Sn3Si5Ge8 [#8], Cm ordering, 29% unlike pairs by DFT-PBE → density 4.518 g/cm³, mean distance to the nearest neighbour 2.486 Å, lattice constant a 13.62 Å, lattice constant b 4.119 Å, lattice constant c 14.34 Å, β of the conventional cell 99.92 °
α-quartz SiO2, (0001) biaxial strain, ε_∥ = +2.4%, ε_⊥ = 0 by DFT-PBE (remark: doubtful) → hole mass (harmonic mean over directions) 3.626 m_e
HfCoNiSi2 [#119] by DFT-PBEsol → density 8.942 g/cm³, mean distance to the nearest neighbour 2.356 Å
Ga2AlAs3 [Imm2], +2% biaxial strain in the (001) plane, other dimensions held by GLLB-SC → electron effective mass 0.07 m_e